| compound | case | method | average distance between the defect Mg atom and 4 neighboring N atoms [angstrom] |
|---|---|---|---|
| GaN | Mg substitutional on Ga, C3v-symmetric defect, net charge -1 | RPBE at r²SCAN's lattice | 2.024 |